Compound  Space group  Case  Functional  Result
CuInHfTiO$_6$  R3, No. 146  -  r²SCAN  average volume per atom 11.7 Å³ per atom
GaAlAsSb  P3m1, No. 156  -  PBE+D3  E$_{form}$ -0.27 eV/atom
WMoN$_2$  P$\bar{3}$m1, No. 164  under +2.25% shear between [0001] and [1$\bar{1}$00]  GGA-PBE  mean NN distance 2.165 Å; shortest W–neighbor distance in the first coordination shell 2.160 Å; longest center-to-vertex distance in the W coordination polyhedron 2.194 Å
rock-salt TiN  Fm-3m  -  LDA  average DOS within approximately ±0.2 eV of the Fermi level 0.396 states/eV per atom; ⟨v$_F$⟩ 7.387 10⁵ m/s